harmonic transition-state theory on RPBE//rev-vdW-DF2 gives CH3CH(CH3)OH* → CH3C(CH3)OH* + H* on Ru(0001) precovered with 11.8 F/nm² (1.02 nm² surface supercell) (remark: the barrier may be too high, as the path starts above the reactants' lowest state; the barrier may be too low, as DFT didn't follow the whole path; any barrier to entering the layer is left out; may be too fast, as any rise to the separated fragments isn't counted) a log10 of the reaction probability per collision from the gas (300 °C, if the layer doesn't block it) of -13.3.